Simulation summary

## Ga2In4SeS5, sheet
PBE+D3 results
remark: doubtful
ionization energy: 5.94 eV

## trigonal magnesium silicon nitride [No. 156], (11-20) face, 4.6 Å thin film
DFT (PBEsol) results
ionization energy: 5.16 eV